DFT results

According to r2SCAN+rVV10, a (0 0 1) slab of zinc titanium nitride (P21) has a surface energy per unit area of 1.78 J m-2. According to r2SCAN+rVV10, CaYGaGeO6 (I41/a) has an enthalpy of formation of -2.86 eV per atom. At the r2SCAN+rVV10 level, Li2SnTe3 (C2/m) shows a density of 5.36 g/cc, a decomposition energy ΔE_d (compound minus competing phases) of 66 meV per atom, a cohesive energy (E_coh) of 2.99 eV per atom and a total DOS at the Fermi energy of 0.17 per eV per atom. At the r2SCAN+U level, Li3MnScTiO6 (C2) shows a shear modulus of elasticity of 62 GPa and a tensile modulus of 158 GPa. According to r2SCANh, AgMg23W7TcO48 (P1) has an enthalpy of formation of -2.58 eV per atom. According to HSE, SbO(SO4)F (P21/c) has a calculated minimum direct energy gap of 4.47 eV. According to r²SCAN, Cs2Ba4Hf3Ta2O16 (I4/mmm) has a magnetization M of 0.00 Bohr magnetons per atom. According to r2SCAN+rVV10, Ba4AsTe2Br (R-3m) has a magnetization M of 0.00 Bohr magnetons per atom. At the r²SCAN level, CuAl2SnSiAs5 (Cm) shows a calculated energy band gap of 0.00 eV. At the the study of doping limits (r2SCAN, against HSE06's band edges) level, B-niobium(V) oxide (C2/c) shows a p-type Fermi-level pinning energy above the valence-band maximum of 1.88 eV and an n-type doping limit below the CBM of -0.24 eV. At the r²SCAN level, TiSiAs (P4/nmm) shows a bulk modulus B_0 of 134 GPa. At the r²SCAN level, Sr16AuHf15O48 (P-1) shows a density of 7.68 g/cc, a decomposition energy ΔE_d (compound minus competing phases) of 19 meV per atom and a cohesive energy (E_coh) of 6.80 eV per atom.